First-principles data

r²SCAN+rVV10 gives maslovite (PtBiTe) a bulk elastic modulus of 100 GPa.
HSE06 hybrid DFT gives beta-LuBO3 a calculated Eg (direct) of 7.28 eV, a calculated E_gap with SO coupling of 6.90 eV, a theoretical density of 6.83 g/cm3 and a decomposition energy (negative if stable) of 18 meV atom⁻¹. In experiments on LuBO3 (phase not stated), the density is 6.9 g/cm³.
r2SCAN meta-GGA gives the (111) surface of Ti3Cu3O (Fd-3m) (remark: on the Ti side of (111), with the saddle 0.29 eV below the gas) a r²SCAN barrier height Eb for dissociative chemisorption of gaseous H2 of 0 eV.
HSE06 hybrid DFT gives Sb2AsS2 (C2/m) a calculated VBM–CBM gap of 0.68 eV.
r²SCAN+rVV10 gives Sn8AlPb24Te32 (Cm) (spin-unpolarized) a formation enthalpy of -0.40 eV/atom.
r2SCAN meta-GGA gives titanite (TiCaSiO5) (C2/c) a theoretical density of 3.54 g/cm3, a decomposition energy (negative if stable) of -28 meV atom⁻¹ and a cohesive energy of the solid of 6.51 eV/atom. In the lab, it shows a density of 3.523 g/cm³ (sphene, 298 K, X-ray diffraction).
r2SCAN meta-GGA predicts that ZrSc3O6 (P21/m) has a shear modulus μ of 95 GPa and a Young's modulus of 246 GPa.
HSE06 with spin-orbit coupling gives Ga3CuAs2Te2 (P-4m2) a ΔEg (smallest vertical gap minus band gap, HSE06 with SOC) of 0.00 eV and a HSE06 band gap reduction due to spin-orbit coupling of 0.18 eV.
r²SCAN+rVV10 predicts that ordered SrGe0.5Si0.5As2 (I-4) has a cell volume per atom of 25.6 Å^3/atom.
r2SCAN meta-GGA gives Ag4MgLa (Cmmm) a formation enthalpy of -0.23 eV/atom.
QSGW gives Hg3CdSe4 (Pmn21) a lowest direct quasiparticle bandgap at the QSGW level of 0.45 eV.
r2SCAN meta-GGA predicts that LiBaSb (Pnma) (elements: metals) has a formation energy E_f of the most favorable swap defect between two different elements of 1.63 eV.
r²SCAN+rVV10 predicts that InCd7Na12 (R-3) has a particle elongation (Gibbs–Wulff construction) of 1.27, a flatness of the minimum-surface-energy crystal shape of 1, an area-weighted mean surface energy from the Wulff construction of 0.40 J m⁻², a formation energy of a 5 nm nanoparticle of 0.039 eV/atom and a Wadell sphericity of the Wulff polyhedron of 0.94.
r2SCAN meta-GGA gives the (01-18) surface of NbZr3C2N2 (R-3m) a r²SCAN adsorption energy of H of -0.19 eV, a r²SCAN adsorption energy of N of -0.44 eV and an E_ads(H) − E_ads(N) (r2SCAN) of 0.25 eV.
r2SCAN meta-GGA predicts that Na_i in WScN3 (R3c) (remark: may include the filling of a band) has a binding energy for single-Na insertion of -2.04 eV and an intercalation voltage for one added Na atom of -2.04 V.
DD-r²SCANH with spin-orbit coupling gives Cu2BaTe2 (Pnma) a lowest direct band-to-band transition energy minus band gap in DD-r2SCANH of 0.00 eV.
r2SCAN meta-GGA predicts that pyrite-type PtO2 has a cell volume per atom of 9.9 Å^3/atom.
r²SCAN+rVV10 gives a neutral S vacancy in ZrTeS (P3m1) (S-rich) an energy of formation of 4.21 eV.
r2SCAN meta-GGA gives the (0 0 1) surface of ScTbS3 (Pnma) a surface energy σ of 0.87 J m⁻².
r2SCAN meta-GGA gives Zr4HfN4 (I4/m) a shear modulus μ of 123 GPa and a Young's modulus of 311 GPa.
r²SCAN+rVV10 gives ZnGa2GeN4 (Pmn21) a net magnetic moment μ of 0.00 μB/atom.
r2SCAN meta-GGA predicts that the (1 0 -1) surface of Zn2Na3SbO6 (C2/m) has a surface energy σ of 0.82 J m⁻².
r²SCAN+rVV10 gives V_N× in PtCa2N2 (Immm) (μ_N at the N-rich limit) an energy of formation of 1.65 eV.
r2SCAN meta-GGA gives defect chalcopyrite Ga2ZnTe4 a formation enthalpy of -0.47 eV/atom.